crystal	case	method	remark	result
dissociation of adsorbed CH3CH2OH into adsorbed CH3CHOH and H on the Ru(0001) surface precovered with 1.9 MeCp ligands per nm²	supercell area of 1.59 nm²	r²SCAN+rVV10//rev-vdW-DF2	the same calculation in rev-vdW-DF2 missed its lab check on clean surfaces' barriers	Ea from the adsorbed reactant 0.93 eV; reverse barrier referenced to the products adsorbed separately 1.22 eV
CH3CH2OH* → CH3CH2O* + H* on Rh(111) precovered with 9.9 F/nm²	supercell area of 1.01 nm²	r²SCAN+rVV10//rev-vdW-DF2	the same calculation in rev-vdW-DF2 missed its lab check on clean surfaces' barriers; the barrier may be too high, as the path starts above the reactants' lowest state; the slab's lower magnetic state isn't used	Ea from the adsorbed reactant 2.12 eV; reverse barrier referenced to the products adsorbed separately 1.36 eV; energy of the activated complex relative to the reactant in the gas phase 0.30 eV; transition-state destabilisation relative to the clean surface, both energies referenced to the gas (positive = less stable) 0.40 eV
HCOOH* → COOH* + H* on Mo(321) precovered with 7.2 Cl/nm²	supercell area of 1.11 nm²	rev-vdW-DF2	this method missed its lab check on clean surfaces' barriers; the layer rearranges into a higher form than its reference, and a lower one may exist; the barrier may be too high, as the path starts above the reactants' lowest state	Ea from the adsorbed reactant 0.57 eV